{"compound": "gas-phase dissociative ionization e⁻ + CuCl(vtms) → Cu(vtms)⁺ (rearranged) + Cl + 2 e⁻", "system": "vtms: vinyltrimethylsilane", "method": "B2GP-PLYP-D3(BJ)//ωB97X-D3(BJ)", "remark": "not checked against measurements", "thermochemical onset at 0 K [eV]": 10.59}